cubic diamond (C), C–C complex (C_i–C_i), charge -1, C1 symmetry, local vibrational mode: the 7th highest of 9 found about its light atoms; r2SCAN; mode kinetic-energy fraction on the defect's C with the larger nearest C-C separation: 0.22; fractional contribution of a nearby carbon atom to the kinetic energy of the mode (greater of 2 such contributions): 0.16; fractional contribution of a nearby carbon atom to the kinetic energy of the mode (lesser of 2 such contributions): 0.14; fractional contribution to the mode kinetic energy from one C neighbor 1.42 Å from the defect's C: 0.10; fractional contribution to the mode kinetic energy from one C neighbor 1.43 Å from the defect's C: 0.08; θ from a ⟨100⟩ direction, displacement of the defect's C with the longer separation from its nearest C: 20 degrees
cubic Y2O3, Hf–H complex (Hf_Y–H_i), charge +1, spin 1/2, on the Y site with 6 O at a mean 2.28 Å, about C1 symmetry, nucleus: Hf with 6 O at 2.11 to 2.12 Å, part of the defect, 4.42 Å from the atom with the most spin; r2SCAN on HSE06 geometries (remark: this charge is never the stable one); Voronoi spin population of the atom: 0.001 electrons